{"compound": "Sr2MgGa3Al4", "space_group": "C222, No. 21", "method": "v2-sregTM", "density of states within about 0.4 eV of the Fermi level [states/eV per atom]": 0.273}